Simulation summary

monoclinic KEuPdO3(100) surface in No. 12, 18.9 Å thick by HISS (remark: doubtful: it includes the strain energy of another functional's geometry) → surface formation energy 0.71 J/m²
tetragonal Hf4Ni4Al2SbAs in No. 82 by DFT-PBEsol → hole eff. mass (directional harmonic avg.) 0.569 m₀, arithmetic mean of the Voigt and Reuss shear moduli 83.22 GPa, Young's modulus E in the Hill approximation 209.2 GPa, Γ-point frequency of the computational cell's topmost phonon branch 331.2 cm^-1, formation energy referenced to the I-42d phases of Hf2Ni2AlSb and Hf2Ni2AlAs 7.716 meV atom⁻¹, Poisson's ratio (Voigt–Reuss–Hill average) 0.257